Calculated properties

We ran MACE-MPA-0 (machine-learned potential) on BiO6ScSr2 in I4/m and found that its ΔE_f is -2.58 eV/atom.